First-principles data

With r²SCAN, we obtain for Ca2RhSn6 [Amm2] a R(450 nm) of 50 %, a R(550 nm) of 55 %, a R(633 nm) of 57 % and a R(650 nm) of 58 %.

With r²SCAN, we obtain for Au2In3PdSc3 [P-62m] a computed bandgap energy of 0.00 eV.

With r²SCAN, we obtain for Ga3InLa2Pt4 [P-4m2] a principal component of the electric field gradient at the lanthanum site of 6.44 ×10²¹ V/m², a η_Q(La) of 0.04, an unsigned quadrupole coupling constant (QCC) of La of 32.1 MHz, a La NQR frequency ν_NQR (highest line) of 6.88 MHz, a principal component of the electric field gradient at the indium site of -5.94 ×10²¹ V/m² and a η_Q(In) of 0.00.

Calculations on Al6Ca2Zn3 [P-62m] with r²SCAN yield a Drude plasma energy ħΩ_p of 3.77 eV, an RMS Fermi velocity of 5.96 ×10⁵ m/s, a ρ_0λ product of 22.3 ×10⁻¹⁶ Ω m², a minimum plasma frequency of 3.35 eV, a largest principal plasma frequency of 4.51 eV and a ρλ product along the best axis of 15.3 ×10⁻¹⁶ Ω m².

Calculations on IrPt2Cu [R-3m] with r²SCAN yield a nearest-neighbour bond length d(Pt–Cu) of 2.64 Å and a shortest Ir–Ir distance of 2.73 Å.

With r2SCAN shifted to the HSE06 gap, we obtain for SmOCl [P4/nmm] (remark: 4f levels left out) an E_onset (direct absorption, α = 1/μm) of 6.82 eV, a computed absorption edge offset above E_g of 0.61 eV, an E_onset (direct absorption, α = 10/μm) of 7.06 eV, an absorption coefficient at 589 nm from direct transitions of 0.00 per μm and a theoretical maximum power conversion efficiency of a 0.5 μm thick solar cell from direct absorption of 0.0 %.

With r2SCAN+rVV10, we obtain for Bi2In2Sn3 [Pnnm] a DOS at E_F of 0.44 per eV per atom.

Calculations on InRu4Zr5 [P4/mmm] with r²SCAN yield an elastic constant C11 of 315 GPa, an elastic constant C12 of 74.5 GPa, an elastic constant C13 of 117 GPa, an elastic constant C33 of 170 GPa, an elastic constant C44 of 68.6 GPa and an elastic constant C66 of 64.4 GPa.

With r²SCAN, we obtain for SrMnS2 [P21/c] a number of electrons in occupied 3d states per Mn atom of 5.4, a Mn 3d-band center vs. VBM (occupied states) of -2.13 eV, a number of electrons in occupied 3p states per S atom of 5.3 and a S 3p-band center vs. VBM (occupied states) of -2.32 eV.

With r²SCAN, we obtain for Cr3NiV4 [Pmmm] a net magnetic moment μ of 0.05 μ_B/atom.

With r2SCAN+rVV10, we obtain for BTa4Te8 [Pbam] a Re(ε) at 633 nm of 10 and an ε″(633 nm) of 8.9.

Calculations on C17H16N2O4S [P-1] with r2SCAN+rVV10 yield a number of electrons in occupied 2p states per C atom of 2.6, a C 2p-band center vs. VBM (occupied states) of -5.43 eV, a number of electrons in occupied 1s states per H atom of 0.6, a H 1s-band center vs. VBM (occupied states) of -5.80 eV, a number of electrons in occupied 2p states per O atom of 4.5 and an O 2p-band center vs. VBM (occupied states) of -4.67 eV.

Calculations on hcp In [P63/mmc] with r²SCAN yield a formation energy of 0.01 eV/atom.

Calculations on Hf2RuPd [Fm-3m] with r²SCAN yield an ε_2^inter(3 eV) of 11 and an ε_2^inter(5 eV) of 14.

With r2SCAN+rVV10 shifted to the HSE06 gap, we obtain for C6H7ClN2O3 [P21/c] an E_onset (direct absorption, α = 1/μm) of 3.19 eV, a computed absorption edge offset above E_g of 0.05 eV, an E_onset (direct absorption, α = 10/μm) of 4.32 eV, an absorption coefficient at 589 nm from direct transitions of 0.00 per μm and a theoretical maximum power conversion efficiency of a 0.5 μm thick solar cell from direct absorption of 2.7 %.

With r2SCAN+U+rVV10 shifted to the HSE06 gap, we obtain for NiFe2Br8 [C2/m] an E_onset (direct absorption, α = 1/μm) of 2.82 eV, a computed absorption edge offset above E_g of 0.09 eV, an E_onset (direct absorption, α = 10/μm) of 2.96 eV, an absorption coefficient at 589 nm from direct transitions of 0.00 per μm and a theoretical maximum power conversion efficiency of a 0.5 μm thick solar cell from direct absorption of 6.6 %.

With r²SCAN, we obtain for Al5Mn2Ta [I4/mmm] a C_abs/V of a small sphere in water (400–700 nm) of 12 μm²/μm³ and a C_abs/V of a small sphere in water (700–1350 nm) of 4.5 μm²/μm³.

Calculations on MgScZr6 [Amm2] with r²SCAN (remark: metallic, and in good metals electrons carry most of the heat) yield a Pugh's ratio B/G of 2.09, a longitudinal sound velocity of 4.95 km/s, a transverse elastic wave velocity v_t of 2.68 km/s, a Debye sound velocity v_D of 2.99 km/s, a Debye temperature θ_D of 311 K and a minimum lattice thermal conductivity of 0.70 W/mK.

Calculations on F7Tl3Zr [R3m] with r²SCAN yield an electron band mass of 0.78 mₑ.

With r²SCAN, we obtain for Na2AgAs [Cmcm] a splitting of the top two valence bands of 0.11 eV.

Calculations on H6Na2O10STe [Cc] with r²SCAN yield an E_above_hull of 0.0 meV/atom, an E_coh per atom of 3.85 eV/atom, a ρ of 2.91 g cm⁻³ and a SOC-corrected formation energy of -1.358 eV/atom.

With r²SCAN, we obtain for Ag5AlZn6 [Immm] an Ag 4d projected DOS at the Fermi level (states/eV per Ag atom) of 0.036, a Zn 3d projected DOS at the Fermi level (states/eV per Zn atom) of 0.006 and an Al 3p projected DOS at the Fermi level (states/eV per Al atom) of 0.40.

With r2SCAN+rVV10, we obtain for FeFrP [C2/m] a nearest-neighbour bond length d(Fe–P) of 2.32 Å and a nearest-neighbour bond length d(Fr–P) of 3.52 Å.

Calculations on NpO6Tl5 [C2/m] with r²SCAN yield a number of electrons in occupied 5f states per Np atom of 3.5, a Np 5f-band center vs. VBM (occupied states) of -2.04 eV, a number of electrons in occupied 2p states per O atom of 4.6 and an O 2p-band center vs. VBM (occupied states) of -2.26 eV.